| compound | symmetry | system | theory | result |
|---|---|---|---|---|
| BeLiAs | P4/nmm | (001) facet | r²SCAN+rVV10 | surface energy 0.49 J/m2 |
| AlPtTi | P6₃/mmc | - | DFT-r2SCAN | net magnetic moment 0.00 μB/atom |